Task: estimate the r²SCAN result for RuAl3 (Pmmn).
Answer: density of states within about 0.2 eV of the Fermi level 0.587 states/eV per atom

Task: estimate the GGA-PBEsol result for MgCd2CoO4 (R3m) (remark: not the ground state).
Answer: density of states within about 0.2 eV of the Fermi level 0.277 states/eV per atom, spin polarisation near the Fermi level -86.06 % and largest spin moment on one atom 2.441 μB

Task: estimate the SCAN result for Ag2TiCrS4 (P2/m) (remark: doubtful).
Answer: density of states within about 0.2 eV of the Fermi level 0.258 states/eV per atom, spin polarisation near the Fermi level -91.72 % and largest spin moment on one atom 2.791 μB

Task: estimate the TPSS result for Pd (Fm-3m).
Answer: density of states within about 0.2 eV of the Fermi level 2.217 states/eV per atom, mean Fermi velocity 2.900 10⁵ m/s, Drude plasma energy (mean over directions) 7.270 eV and resistivity times mean free path, ρλ (mean over directions) 4.300 10⁻¹⁶ Ω m²
In the lab, it shows a plasma energy of 6.5 eV (crystalline, Drude range up to 0.16 eV, damping 0.16 eV, optical).

Task: estimate the LDA result for Nb3W2Al (P4/mmm) (on the lattice of V3W2Al).
Answer: density of states within about 0.2 eV of the Fermi level 0.582 states/eV per atom

Task: estimate the optB88-vdW result for Zr3NbC4 (Cmmm).
Answer: density of states within about 0.2 eV of the Fermi level 0.250 states/eV per atom

Task: estimate the AM05 result for V2ZnN (P63/mmc).
Answer: density of states within about 0.2 eV of the Fermi level 0.677 states/eV per atom

Task: estimate the vdW-DF-cx result for PtMnTe4 (P2/m) (remark: not the ground state).
Answer: density of states within about 0.2 eV of the Fermi level 0.438 states/eV per atom, spin polarisation near the Fermi level 24.49 % and largest spin moment on one atom 3.588 μB